DFT-r2SCAN run on tetragonal RbPbI3 (I4/mcm) finished: formation energy = -1.28 eV/atom
DFT-r2SCAN run on monoclinic Li2LaBiSe3S (Pm) finished: formation energy = -1.42 eV/atom
DFT (LDA) run on Ga7As2Sb5 (R3m) (remark: doubtful: it includes the strain energy of another functional's geometry) finished: formation energy = -0.17 eV/atom
DFT-HSE06 run on rhombohedral SrAu2Ga (R-3m) finished: formation energy = -0.57 eV/atom